Computed values

Y6ZnTe2 [P-62m], Se substituting for Te, 1 in 6 by HSE12 => density of states within about 0.4 eV of the Fermi level 0.809 states/eV per atom
CaPt4Al6 [P-6m2], Ge substituting for Al (5-fold site), 1 in 18 by TM => density of states within about 0.4 eV of the Fermi level 0.360 states/eV per atom
Ca₂IrPt₃Al₄ [No. 21], Sn on the Al site (site 1 of 3), site fraction 1/12 by r2SCAN+SOC => density of states within about 0.4 eV of the Fermi level 0.379 states/eV per atom
La₆SbBi₅ [No. 12] by r2SCAN => density of states within about 0.4 eV of the Fermi level 0.120 states/eV per atom